Computed values

formula  case  method  remark  result
amorphous HfO2 surface with an OH density of 6.7 nm⁻²  reaction O-H* + Mo(NtBu)2(NMe2)2 → O-Mo(NtBu)2(NMe2)* + HNMe2 (Mo(NtBu)2(NMe2)2 = bis(tert-butylimido)bis(dimethylamido)molybdenum), 2.39 nm² supercell, gas pressure 10 Pa  transition-state theory on optB88-vdW//r2SCAN+rVV10  r2SCAN+rVV10 missed its lab check on sticking probabilities; one patch of a glass that a learned potential made  Arrhenius activation energy of the reaction from the adsorbed state at 250 °C 0.15 eV; lg(k/s⁻¹) for the reaction starting from the adsorbed state, 250 °C 11.9; log10(k_−1/s⁻¹) for the reverse step at 250 °C 6.2; log10 γ (γ = reaction probability per collision) at 250 °C 0.0
Cu (111), bare  reaction Cu(dmap)2 → Cu(dmap)* + dmap* (Cu(dmap)2 = bis(1-dimethylamino-2-propoxo)copper), 1.48 nm² supercell, gas pressure 10 Pa  transition-state theory on rev-vdW-DF2//r2SCAN+rVV10  this method missed its lab check on sticking probabilities; a higher saddle may lie on the way; a lower, reacted state exists  Arrhenius activation energy of the reaction from the adsorbed state at 250 °C 0.55 eV; lg(k/s⁻¹) for the reaction starting from the adsorbed state, 250 °C 7.6; log10(k_−1/s⁻¹) for the reverse step at 250 °C 5.0; log10 of the gross forward rate per site in s⁻¹ at 250 °C, not corrected for the reverse reaction 4.1